Simulation summary

Calculations on Al8Ir2Si (space group C2/m, no. 12) with DFT-r2SCAN yield a ΔE_f of -0.5 eV atom⁻¹.
Calculations on BaFrAs (space group Pnma, no. 62) with r²SCAN+rVV10 yield a ΔE_f of -1.0 eV atom⁻¹.
With r²SCAN+U, we obtain for CrLi4F7 (space group F-43m, no. 216) a ΔE_f of -3.1 eV atom⁻¹.
Calculations on Ga3ZnMg2 (space group Fmmm, no. 69) with DFT-r2SCAN yield a ΔE_f of -0.1 eV atom⁻¹.
With DFT-r2SCAN, we obtain for GaIrRuMn (space group F-43m, no. 216) a ΔE_f of -0.5 eV atom⁻¹.
With DFT-r2SCAN, we obtain for OsTl3Cs2O6 (space group C2/m, no. 12) a ΔE_f of -1.2 eV atom⁻¹.
Calculations on La5Zn2Te (space group I4/mcm) with DFT-r2SCAN yield a ΔE_f of -0.6 eV atom⁻¹.
Calculations on InIrRhZr (space group F-43m, no. 216) with DFT-r2SCAN yield a ΔE_f of -0.8 eV atom⁻¹.
With DFT-r2SCAN, we obtain for Zr2CrPd9 (space group P4/mmm) a ΔE_f of -0.6 eV atom⁻¹.
With r²SCAN+U, we obtain for VMg14CuO16 (space group Pmmm, no. 47) a ΔE_f of -2.8 eV atom⁻¹.
Calculations on CuAgAs2Se4 (space group Fmm2, no. 42) with r²SCAN+rVV10 yield a ΔE_f of 0.0 eV atom⁻¹.
Calculations on Al2NiCo (space group P4/mmm, no. 123) with DFT-r2SCAN yield a ΔE_f of -0.6 eV atom⁻¹.
With DFT-r2SCAN, we obtain for MnFePd4Ga2 (space group P4/mmm) a ΔE_f of -0.5 eV atom⁻¹.
With r²SCAN+rVV10, we obtain for AuCsI6 (space group P-1, no. 2) a ΔE_f of -0.5 eV atom⁻¹.
Calculations on GaZnCu2Sr (space group Imm2, no. 44) with DFT-r2SCAN yield a ΔE_f of -0.2 eV atom⁻¹.
With r²SCAN+U+rVV10, we obtain for In2Mn3Cl8 (space group C2/m, no. 12) a ΔE_f of -1.4 eV atom⁻¹.
Calculations on WP4 (space group C2/c) with DFT-r2SCAN yield a ΔE_f of -0.3 eV atom⁻¹.
Calculations on NiLaCa2 (space group Amm2, no. 38) with DFT-r2SCAN yield a ΔE_f of -0.1 eV atom⁻¹.
Calculations on MnCuRbS2 (space group I-4m2, no. 119) with DFT-r2SCAN yield a ΔE_f of -1.0 eV atom⁻¹.
Calculations on In4CeNaS8 (space group R3m, no. 160) with r²SCAN+rVV10 yield a ΔE_f of -1.1 eV atom⁻¹.
With r²SCAN+rVV10, we obtain for AgSrSb (space group P-62m, no. 189) a ΔE_f of -0.8 eV atom⁻¹.
Calculations on Au2PtMg (space group I-4m2, no. 119) with DFT-r2SCAN yield a ΔE_f of -0.5 eV atom⁻¹.
With DFT-r2SCAN, we obtain for Mn2Y2C3 (space group C2/m, no. 12) a ΔE_f of -0.3 eV atom⁻¹.
Calculations on RhFeRbAs2 (space group I-4m2, no. 119) with DFT-r2SCAN yield a ΔE_f of -0.5 eV atom⁻¹.
With r²SCAN+U, we obtain for FeZnCuLaO6 (space group Pc, no. 7) a ΔE_f of -1.8 eV atom⁻¹.
Calculations on ZnMnY4 (space group P-1, no. 2) with DFT-r2SCAN yield a ΔE_f of -0.1 eV atom⁻¹.
With r²SCAN+U, we obtain for FeTl2SbO6 (space group P1, no. 1) a ΔE_f of -1.2 eV atom⁻¹.
With DFT-r2SCAN, we obtain for Ba2Ir2In3 (space group C2/m) a ΔE_f of -0.4 eV atom⁻¹.
Calculations on InZn2Mg4 (space group R-3m, no. 166) with DFT-r2SCAN yield a ΔE_f of 0.0 eV atom⁻¹.
With r²SCAN+rVV10, we obtain for In2Sr3O5Br2 (space group I4/mmm, no. 139) a ΔE_f of -2.4 eV atom⁻¹.
With DFT-r2SCAN, we obtain for InRu5Ta4 (space group P4/mmm, no. 123) a ΔE_f of -0.4 eV atom⁻¹.
With DFT-r2SCAN, we obtain for Ga7InAu3 (space group R-3c, no. 167) a ΔE_f of -0.1 eV atom⁻¹.